Calculated properties

Compound  Case  Method  Remark  NQCC C_Q for ¹⁷O [MHz]
amorphous InGaZnO4  O atom (bonded to 2 In and 1 Ga at 1.82 to 2.11 Å), defect-free, quenched sample 7  r2SCAN with semicore states  such values missed their lab check; a learned potential made the glass  5.86